Calculated properties

Calculations on ZrInBa2O6 in No. 123 with r2SCAN yield a Ba 5d partial density of states at the Fermi level per eV per Ba atom of 0.030, an In 5s partial density of states at the Fermi level per eV per In atom of 0.002, an In 5p partial density of states at the Fermi level per eV per In atom of 0.013, a Zr 4d partial density of states at the Fermi level per eV per Zr atom of 0.010 and an O 2p partial density of states at the Fermi level per eV per O atom of 0.77.
Calculations on Fe4ScB2 in No. 65 with r2SCAN yield a Sc 3d partial density of states at the Fermi level per eV per Sc atom of 0.43, a Fe 3d partial density of states at the Fermi level per eV per Fe atom of 0.58 and a B 2p partial density of states at the Fermi level per eV per B atom of 0.22.